Calculated properties

Q: What does r²SCAN+rVV10 give for K2(NH3)H2 (Cm)?
A: The me* at 9° from [10−1] is 1.1 m0, the me* along b is 1.5 m0 and the electron effective mass me* at 20° from the (001) normal is 1.5 m0.

Q: What does r²SCAN+rVV10 give for Y4Se5S (C2/m)?
A: The c-axis electron effective mass is 0.27 m0 and the me* along b is 0.28 m0.

Task: estimate the r²SCAN+rVV10 result for C7H7NO5U (P-1).
Answer: electron effective mass me* at 2° from a 49 m0

Q: What does r²SCAN+rVV10 give for Rb3La2NpTe6 (C2/m)?
A: The electron effective mass me* at 4° from a is 0.50 m0, the me* along b is 0.67 m0 and the electron effective mass me* at 4° from the (001) normal is 0.75 m0.

Task: estimate the r²SCAN result for nowackiite (Cu6Zn3As4S12).
Answer: in-plane (ab) electron effective mass 0.59 m0 and c-axis electron effective mass 1.7 m0

Task: estimate the r²SCAN+rVV10 result for C15H12MoN2O6 (P-1).
Answer: electron effective mass along a 13 m0

Q: What does r²SCAN+U+rVV10 give for KAgCoCl5 (C2/c)?
A: The c-axis electron effective mass is 0.55 m0.

Task: estimate the r²SCAN+rVV10 result for CeErTe3 (Cmcm).
Answer: electron effective mass along a 0.34 m0, c-axis electron effective mass 0.77 m0 and me* along b 0.89 m0